{"compound": "cleavage of hydrogen from surface-bound RuH2(PF3)2, with RuH(PF3)2 and H both staying adsorbed, on RuAl(100) terminated by aluminum", "method": "optB88-vdW//rev-vdW-DF2", "remark": "this method puts whole depositions too far uphill", "reaction energy (each species adsorbed separately) [eV]": 0.54}
{"compound": "formation of Al(N(CH3)2)3Cl* and RhCl2* from Al(N(CH3)2)3* and RhCl3* on the Al/Rh termination of RhAl(110)", "method": "optB88-vdW//rev-vdW-DF2", "remark": "this method puts whole depositions too far uphill", "reaction energy (each species adsorbed separately) [eV]": -0.71}
{"compound": "amorphous SiO2 with an areal OH density of 4.1 groups/nm²", "system": "reaction O-H* + O-Zr(NEtMe)3* → (O)2Zr(NEtMe)2* + HNEtMe (later ligand exchange; following O-H* + Zr(NEtMe)4 → O-Zr(NEtMe)3* + HNEtMe; the grafted Zr is bonded to one O of the surface), lateral cell area of 1.45 nm²", "method": "r2SCAN+rVV10", "remark": "not checked against measurements; one patch of a glass that a learned potential made", "reaction energy (to the separated products, at the best site found) [eV]": -0.11}
{"compound": "surface reaction Ta(CH3O)(NH3)* → Ta(CH3O)* + NH3* on the N termination of ε-phase TaN(10-11)", "method": "optB88-vdW//rev-vdW-DF2", "remark": "this method puts whole depositions too far uphill", "reaction energy (each species adsorbed separately) [eV]": -0.44}
{"compound": "surface reaction MoCl2_ads + H_ads → MoCl_ads + HCl_ads on Si-terminated tetragonal MoSi2(112)", "method": "rev-vdW-DF2", "remark": "this method puts whole depositions too far uphill", "reaction energy (each species adsorbed separately) [eV]": 1.56}
{"compound": "dissociation of adsorbed SiClI3 into adsorbed SiI3 and adsorbed Cl on the Si-terminated (021) surface of C49-TiSi2 (indexed with a < c < b)", "method": "optB88-vdW//rev-vdW-DF2", "remark": "not checked against measurements; the surface itself rearranges; an adsorbate has partly split", "reaction energy (each species adsorbed separately) [eV]": -1.40}
{"compound": "reaction Mo(cyclo[C(CHCH3)CHCHCHCH])(EtCp)* → Mo(EtCp)* + cyclo[C(CHCH3)CHCHCHCH]* on Mo(110)", "method": "rev-vdW-DF2", "remark": "this method puts whole depositions too far uphill", "reaction energy (each species adsorbed separately) [eV]": -0.08}
{"compound": "clean Co(0001) surface", "system": "reaction CoCp2 → C10H9Co* + H* (by C-H scission; CoCp2 = bis(cyclopentadienyl)cobalt) at a full inhibitor layer of bis(dimethylamino)dimethylsilane (bound by SiMe2(NMe2)2 → SiC6H17N2* + ½ H2; 0.7 per nm²), slab cell with a surface area of 1.47 nm²", "method": "rev-vdW-DF2//r2SCAN+rVV10", "remark": "not checked against measurements", "reaction energy (from the separated reactants to the adsorbed products) [eV]": -1.58}